{"compound": "CuRhS4", "space_group": "P21/c, no. 14", "method": "r²SCAN", "compression modulus [GPa]": 112}
{"compound": "1T-GeS2", "space_group": "P-3m1, no. 164", "method": "rev-vdW-DF2", "calculated VBM–CBM gap [eV]": 0.55, "experimental value": "GeS2 (phase not stated): band gap = 3.4 eV"}
{"compound": "Al2Si2O7", "space_group": "P21/c, no. 14", "method": "G0W0@r2SCAN", "one-shot GW band gap [eV]": 8.79}
{"compound": "Nd3Au3Bi4", "space_group": "I-43d", "method": "HSE06+D3", "enthalpy of formation [eV/atom]": -0.93}
{"compound": "CuGeAsTe", "space_group": "Pca21", "system": "neutral Te vacancy, Te-rich", "method": "r2SCAN+rVV10", "E_form [eV]": 1.83}
{"compound": "Co7Al3", "space_group": "C2/m, no. 12", "method": "r²SCAN", "G-modulus [GPa]": 108, "E-modulus [GPa]": 270}
{"compound": "Ti2AlGe3", "space_group": "Amm2, no. 38", "system": "(001) face", "method": "RPBE", "ΔE_CO* (RPBE) [eV]": -1.01, "C adsorption energy (RPBE) [eV]": 2.25, "C adsorption energy minus CO adsorption energy (RPBE) [eV]": 3.26}
{"compound": "In7SnV8O28", "space_group": "C2, no. 5", "method": "r2SCAN+U", "G-modulus [GPa]": 43, "E-modulus [GPa]": 116}